DFT results

Calculations on rutile TiO2 with 2 Al_Ti and 1 V_O per 16-f.u. cell (min-energy config. found, (101) film, -2% biaxial strain, SG P1, ideal rutile axes, monodomain, 0 K, const. strain) with DFT-LDA (remark: the same calculation in r2SCAN+rVV10 missed its lab check; the rutile cell can't hold a distortion that may lower it; for one orientation of the dopants; the cell is polar, so this may be a frozen ferroelectric's response; r2SCAN+rVV10 missed a lab check of how strain shifts anatase's soft mode; undoped rutile TiO2 comes out much too soft) yield a field-induced polarization perpendicular to the film at 1 MV/cm, for the softer field polarity of 14.34 μC cm⁻² and a dielectric energy storage density under 1 MV/cm perpendicular to the film for the softer field sign of 6.36 J/cm³.

With DFT-LDA, we obtain for the rutile phase of TiO2 ((111) film strained 50% of the way to the lattice of SnO2, space group Cc, the ideal rutile cell's axes a ≤ b, single domain at 0 K and fixed strain) (remark: the same calculation in r2SCAN+rVV10 missed its lab check; the cell is polar, so this may be a frozen ferroelectric's response; r2SCAN+rVV10 missed a lab check of how strain shifts anatase's soft mode; undoped rutile TiO2 comes out much too soft) a field-induced polarization perpendicular to the film at 1 MV/cm, for the softer field polarity of 22.12 μC cm⁻² and a dielectric energy storage density under 1 MV/cm perpendicular to the film for the softer field sign of 8.65 J/cm³.